{"formula": "As2Ga3P", "sg": "P3m1", "xc": "optB88-vdW", "effective mass of electrons [m₀]": 0.08}
{"formula": "CuCo intermetallic", "sg": "R-3m", "xc": "vdW-DF-cx", "mean density of states in a window of roughly ±0.2 eV centred on E_F [states/eV per atom]": 1.030, "avg. Fermi velocity v_F [10⁵ m/s]": 3.259, "near-E_F spin polarization [%]": -65.01, "maximum atom-resolved spin moment [μB]": 1.492}
{"formula": "aluminum gallium phosphide (Al3GaP4)", "sg": "P-43m", "xc": "GW (G₀W₀@PBEsol)", "calculated band gap [eV]": 2.17}
{"formula": "lead vanadium telluride (Pb2V2Te5)", "sg": "P-3m1", "xc": "rVV10", "heat of formation [eV per atom]": -0.17}